{"compound": "trigonal TiO₂ (titanium dioxide)", "space_group": "P3₂21, no. 154", "method": "DFT-LDA", "⟨ε∞⟩": 3.694, "long-wavelength refractive index n∞ averaged over polarisation directions": 1.922, "Δn (ne − no)": 0.038, "measured": "TiO2 (anatase, I41/amd): refractive index 2.6 (at 589 nm, single value); TiO2 (rutile, P42/mnm): electronic permittivity 7.37 (weighted mean over directions), size of the birefringence 0.29 (at 589 nm)"}
{"compound": "trigonal ScB₂N₃", "space_group": "P3m1, no. 156", "system": "lattice parameters set to AlB₂N₃ values", "method": "r2SCAN meta-GGA", "⟨ε∞⟩": 6.936, "long-wavelength refractive index n∞ averaged over polarisation directions": 2.634}
{"compound": "zinc blende cadmium sulphide", "space_group": "F4̄3m, no. 216", "system": "(001) in-plane biaxial strain of -1.5%", "method": "DFT (PBE)", "remark": "doubtful", "⟨ε∞⟩": 6.245, "long-wavelength refractive index n∞ averaged over polarisation directions": 2.499, "measured": "unstrained CdS (hawleyite, F-43m): refractive index 2.5 (at 589 nm); unstrained CdS (zincblende, F-43m): electronic permittivity 5.27"}
{"compound": "trigonal ordered Cd₀.₂₅Hg₀.₂₅Zn₀.₅S", "space_group": "P3m1, no. 156", "system": "(0001) in-plane biaxial strain of -1%", "method": "DFT (PBE)", "remark": "doubtful", "⟨ε∞⟩": 7.208, "long-wavelength refractive index n∞ averaged over polarisation directions": 2.685}
{"compound": "CdZn3S2Se2", "space_group": "P3m1", "system": "at 4 GPa", "method": "DFT (PBE)", "remark": "doubtful", "⟨ε∞⟩": 6.729}
{"compound": "tetragonal ordered AlAs₀.₅P₀.₅", "space_group": "P4̄m2, no. 115", "method": "PBE+D3(BJ)", "⟨ε∞⟩": 8.831}
{"compound": "monoclinic ordered Cs₀.₅Rb₀.₅GeBr₃", "space_group": "Pm, no. 6", "system": "lattice parameters set to CsRbGe₂I₆ values", "method": "DFT (PBEsol)", "⟨ε∞⟩": 3.104, "long-wavelength refractive index n∞ averaged over polarisation directions": 1.762}
{"compound": "CsBa2AsBr2", "space_group": "P-6m2", "method": "DFT (PBE)", "remark": "doubtful", "⟨ε∞⟩": 4.782}
{"compound": "alpha-sodium cobalt oxide", "system": "under 20 GPa pressure", "method": "DFT (PBE)", "remark": "doubtful", "⟨ε∞⟩": 7.388, "long-wavelength refractive index n∞ averaged over polarisation directions": 2.718}
{"compound": "hexagonal La₂O₃ (lanthana)", "space_group": "P6/mmm, no. 191", "method": "DFT-LDA", "⟨ε∞⟩": 3.712, "long-wavelength refractive index n∞ averaged over polarisation directions": 1.927, "measured": "La2O3 (P-3m1): electronic permittivity 4 (from refractive index squared); La2O3 (phase not stated): refractive index 1.88 (at 525 nm, approximate, for 500-550 nm)"}
{"compound": "vacancy-ordered double perovskite potassium hexachlorotitanate", "method": "DFT (PBE)", "⟨ε∞⟩": 3.483, "long-wavelength refractive index n∞ averaged over polarisation directions": 1.866, "Δn (ne − no)": 0.000}
{"compound": "beta-gallium nitride", "method": "DFT (PBE)", "⟨ε∞⟩": 6.161, "long-wavelength refractive index n∞ averaged over polarisation directions": 2.482, "Δn (ne − no)": 0.000, "measured": "electronic permittivity 5.3 (zincblende, 300 K), refractive index 2.5 (zincblende, at 413 nm)"}
{"compound": "trigonal MgSnZn₂O₄", "space_group": "P3m1, no. 156", "method": "DFT (PBE)", "remark": "doubtful", "⟨ε∞⟩": 8.469, "long-wavelength refractive index n∞ averaged over polarisation directions": 2.910}
{"compound": "wurtzite aluminum antimonide", "method": "DFT (PBEsol)", "remark": "doubtful", "⟨ε∞⟩": 11.70, "measured": "AlSb (F-43m): electronic permittivity 10.24 (300 K)"}
{"compound": "HfO2", "space_group": "Pbcn", "method": "DFT (PBEsol)", "⟨ε∞⟩": 4.729, "long-wavelength refractive index n∞ averaged over polarisation directions": 2.175, "measured": "HfO2 (phase not stated): electronic permittivity 4 (from refractive index squared), refractive index 1.95 (infrared)"}
{"compound": "monoclinic NaBiO₃ (sodium bismuthate)", "space_group": "C2/m, no. 12", "method": "DFT (PBEsol)", "remark": "doubtful", "⟨ε∞⟩": 4.248, "long-wavelength refractive index n∞ averaged over polarisation directions": 2.061}